Simulation summary

When Cl on C's site next to Si on C's site in 4H-SiC (P63mc) (4H polytype, charge +2, spin 1/2, on the hexagonal site of C and the quasi-cubic site of C, about Cs symmetry, nucleus: Si with 4 Si at 2.13 to 2.17 Å, part of the defect, 3.41 Å from the atom with the most spin) is calculated with HSE06 (remark: the isotropic part lacks core polarization), the isotropic ²⁹Si hyperfine coupling a is 1.16 MHz and the axial ²⁹Si hyperfine coupling b (A∥ = a + 2b) is -0.15 MHz.

We ran PBEsol on HSE06 geometries on an oxygen–sulfur defect pair (O_i–S_O) in α-quartz silicon(IV) oxide (charge +1, spin 1/2, about C1 symmetry, nucleus: Si with 4 O at 1.58 to 1.69 Å, 2.82 Å from the atom with the most spin) (remark: the isotropic part lacks core polarization) and found that its isotropic ²⁹Si hyperfine coupling a is 3.83 MHz and its axial ²⁹Si hyperfine coupling b (A∥ = a + 2b) is -0.95 MHz.

When a silicon–silicon defect pair (Si_Hf–Si_Hf) in zircon-type hafnium(IV) silicate (charge -1, spin 1/2, about C1 symmetry, nucleus: Si with 4 O at 1.67 to 2.07 Å, part of the defect and with the most spin) is calculated with HSE06 (remark: this charge is never the stable one; the isotropic part lacks core polarization), the isotropic ²⁹Si hyperfine coupling a is -1646 MHz and the axial ²⁹Si hyperfine coupling b (A∥ = a + 2b) is -56.3 MHz.

When Au on Si's site next to S on Si's site in diamond cubic Si (Fd-3m) (charge +1, spin 1, about C3v symmetry, nucleus: Si with 3 Si at 2.33 to 2.34 Å and 1 Au at 2.40 Å, 2.4 Å from the atom with the most spin, mean of 3 alike) is calculated with PBEsol on HSE06 geometries (remark: the ground state is unsure; the isotropic part lacks core polarization), the isotropic ²⁹Si hyperfine coupling a is -36.9 MHz and the axial ²⁹Si hyperfine coupling b (A∥ = a + 2b) is -11.8 MHz.

We ran HSE06 on a magnesium–boron defect pair (Mg_Si–B_Si) in β-trisilicon tetranitride (P6_3/m, #176) (charge -2, spin 1/2, about Cs symmetry, nucleus: Si with 4 N at 1.72 to 1.74 Å, 1.74 Å from the atom with the most spin) (remark: the isotropic part lacks core polarization) and found that its isotropic ²⁹Si hyperfine coupling a is 31.9 MHz and its axial ²⁹Si hyperfine coupling b (A∥ = a + 2b) is -0.90 MHz.

We ran HSE06 on an oxygen–fluorine defect pair (O_N–F_O) in orthorhombic disilicon dinitride oxide (Cmc2_1, #36) (charge +1, spin 1/2, about C1 symmetry, nucleus: Si with 2 N at 1.71 Å and 1 O at 1.86 Å, with the most spin) (remark: this charge is never the stable one; the isotropic part lacks core polarization) and found that its isotropic ²⁹Si hyperfine coupling a is -1382 MHz and its axial ²⁹Si hyperfine coupling b (A∥ = a + 2b) is -58.2 MHz.

We ran DD-PBE0 on HSE06 geometries on a vacancy–nitrogen defect pair (V_O–N_O) in zircon (ZrSiO4) (charge 0, spin 1/2, about Cs symmetry, nucleus: Si with 4 O at 1.63 to 1.65 Å, 5.54 Å from the atom with the most spin) (remark: this charge is never the stable one; the isotropic part lacks core polarization) and found that its isotropic ²⁹Si hyperfine coupling a is -11.2 MHz and its axial ²⁹Si hyperfine coupling b (A∥ = a + 2b) is -0.48 MHz.

We ran DD-PBE0 on HSE06 geometries on a silicon–silicon defect pair (Si_Ga–Si_Ga) in zinc blende gallium monophosphide (F-43m, #216) (charge +1, spin 1/2, about C2v symmetry, nucleus: Si with 4 P at 2.28 to 2.31 Å, part of the defect and with the most spin, mean of 2 alike) (remark: the isotropic part lacks core polarization) and found that its isotropic ²⁹Si hyperfine coupling a is -320 MHz and its axial ²⁹Si hyperfine coupling b (A∥ = a + 2b) is -11.5 MHz.

When the chromium interstitial (Cr_i) in zinc blende Si0.5Ge0.5 (F-43m, #216) (an ordered alloy, charge +1, spin 5/2, about Td symmetry, nucleus: Si with 4 Ge at 2.40 Å, 6.07 Å from the atom with the most spin, mean of 12 alike) is calculated with HSE06 (remark: the isotropic part lacks core polarization), the isotropic ²⁹Si hyperfine coupling a is -0.96 MHz and the axial ²⁹Si hyperfine coupling b (A∥ = a + 2b) is -0.12 MHz.

When a vacancy–silicon defect pair (V_La–Si_La) in hexagonal lanthanum sesquioxide (charge -1, spin 1/2, about C1 symmetry, nucleus: Si with 4 O at 1.63 to 1.68 Å and 1 La at 3.25 Å, part of the defect, 3.85 Å from the atom with the most spin) is calculated with r2SCAN on HSE06 geometries (remark: this charge is never the stable one; the isotropic part lacks core polarization), the isotropic ²⁹Si hyperfine coupling a is 0.34 MHz and the axial ²⁹Si hyperfine coupling b (A∥ = a + 2b) is -0.24 MHz.